Simulation summary

r2SCAN+rVV10 with HSE06 band edges gives monolayer arsenene on Cr(100) (remark: the sheet didn't stay whole; this method failed a lab check: a barrier's change between two contacts, against spectra) an electron barrier of 1.262 eV and a hole barrier of 0.843 eV.